DFT results

DFT (r2SCAN) run on Al2PSb [Ama2] finished: mean atomic volume = 24.7 Å3/atom
rVV10 run on C7H5P [Pc] finished: mean atomic volume = 11.8 Å3/atom
BEEF-vdW run on Fe4CoGa5 [P4/mmm], +2% biaxial strain in the (001) plane finished: magnetic moment per atom = 0.25 μ_B/atom
DFT (r2SCAN) run on Ga4ZnHg3Sr2 [P-4m2] finished: mean atomic volume = 22.8 Å3/atom